First-principles data

shorted PbTiO3-based FeCAP (P4mm phase, (001) orientation) with Pt(001) electrodes, 17 cation planes thick, ending in PbO, fcc Pt strained to fit the film, abrupt single-domain model, with Sr in place of all the outermost cations at its top interface, polarized toward the top interface / r2SCAN+rVV10 (remark: not checked against measurements) / out-of-plane strain at the film center relative to bulk with the same in-plane lattice parameters -2.7 % / bulk ⟨Δz⟩ (mean out-of-plane polar cation–anion offset) 0.41 Å
shorted BaTiO3-based FeCAP (P4mm phase, (001) orientation) with Pt(001) electrodes, 17 cation planes with TiO2 outermost, ε_biaxial = -2%, Pt in the fcc structure strained to the film's in-plane cell, sharp-interface monodomain model / r2SCAN+rVV10 (remark: not checked against measurements) / out-of-plane strain at the film center relative to bulk with the same in-plane lattice parameters -0.7 % / bulk ⟨Δz⟩ (mean out-of-plane polar cation–anion offset) 0.20 Å